First-principles data

When the $\mathrm{C_{Si}}$ defect in β-Si$_{3}$N$_{4}$ (N↑ − N↓ equivalent to 1 μB at q = -3 and 0 μB at q = -4) is calculated with HSE06 (remark: one charge is never the lowest (negative U); it has rearranged away from the named sites; the same atoms are lower as another defect; an unsure charge correction; such energies were too low in their lab check), the vertical photoionization energy (electron release from charge -4) is 2.63 eV and the vertical emission energy if radiative (hole capture at charge -4) is 3.14 eV.
We ran r2SCAN on P on Sb's site at the Ga core of the 30° Shockley partial in GaSb in F-43m (Burgers vector 1/6⟨112⟩, line along ⟨110⟩, glide plane (111), core structure: glide set, with its core atoms paired along the line, one defect per 17.3 Å of line) and found that its distance from P to its nearest atom (in the bulk, charge 0) is 2.43 Å, its Löwdin charge of P (in the bulk, charge 0) is -0.05 e and its relaxation volume (in the bulk, charge 0) is -19.8 Å³.